Calculated properties

Within r²SCAN, GaSr2GeN [P2_1/m, monoclinic] is found to have a formation enthalpy of -0.8 eV per atom.
Within r²SCAN+rVV10, GeSi2Se6 [C2/c, monoclinic] is found to have a formation enthalpy of -0.4 eV per atom.
Rh3SrSi2 [Imma, orthorhombic] was studied in r²SCAN, where its formation enthalpy equals -1.0 eV per atom.
Within HSE06, Cd2V2O7 (cadmium pyrovanadate) [C2/m, monoclinic] is found to have a formation enthalpy of -2.0 eV per atom.
Hf2Sn [Pnma] was studied in r²SCAN, where its formation enthalpy equals -0.4 eV per atom.
Pt3Co8 [C2/m, monoclinic] was studied in r²SCAN, where its formation enthalpy equals -0.1 eV per atom.
NbCoLaCaO6 [Pc, monoclinic] was studied in r²SCAN, where its formation enthalpy equals -2.9 eV per atom.
Within r²SCAN, Sn7Pd2Sr3 [Cmmm, orthorhombic] is found to have a formation enthalpy of -0.6 eV per atom.
Al5Cu2Zr [I4/mmm, tetragonal] was studied in r²SCAN, where its formation enthalpy equals -0.4 eV per atom.
Zr2N [P4_2/mnm, tetragonal] was studied in r²SCAN, where its formation enthalpy equals -1.4 eV per atom.
Ga2Ir2Ca [Fddd, orthorhombic] was studied in r²SCAN, where its formation enthalpy equals -0.7 eV per atom.
Zr6C5 [C2/m, monoclinic] was studied in r²SCAN, where its formation enthalpy equals -1.0 eV per atom.
ZrAs2 [Pnma] was studied in r²SCAN, where its formation enthalpy equals -1.0 eV per atom.
Within HSEsol, CuAu-I-type Ga2SbAs is found to have a formation enthalpy of -0.3 eV per atom.
Within r²SCAN, Al3Co14Pr2 [R-3m, rhombohedral] is found to have a formation enthalpy of -0.1 eV per atom.
Al4ZnNi [I4_1/amd, tetragonal] was studied in r²SCAN, where its formation enthalpy equals -0.3 eV per atom.